Simulation summary

Q: What does a hydrogen-like model (on r2SCAN's band mass) give for indium incorporated on the zinc sublattice in zinc metagermanate (C2/c) (remark: a hydrogen-like estimate)?
A: The impurity donor depth below the bottom of the conduction band with the HSE06 hybrid functional is 0.04 eV and the distance of the deepest charge transition level from the closer band edge, calculated with HSE06 is 0.04 eV.

Task: estimate the the study of a defect in HSE06 (on r2SCAN+rVV10's structures) result for niobium incorporated on the zirconium sublattice in CsZr2I9 (P2/c).
Answer: impurity donor depth below the bottom of the conduction band with the HSE06 hybrid functional 1.64 eV, E_A − E_VBM of the defect (HSE06) 2.17 eV and distance of the deepest charge transition level from the closer band edge, calculated with HSE06 0.89 eV

Q: What does the study of a defect in HSE06 (on r2SCAN's structures) give for fluorine incorporated on the oxygen sublattice in Sr2Ti3Ta4O18 (P2_1/c)?
A: The impurity donor depth below the bottom of the conduction band with the HSE06 hybrid functional is 0.52 eV and the distance of the deepest charge transition level from the closer band edge, calculated with HSE06 is 0.52 eV.